Computed values

According to PET-OMat-S (machine-learned potential), tetragonal Mo$_{2}$NSi (P4/mmm) has a bulk modulus of 210 GPa.

At the PBE+D3(BJ) level, TeSe (P3221) (+1.6% biaxial strain in the (0001) plane) (remark: without LO-TO splitting) shows a highest zone-center phonon of 174 cm-1.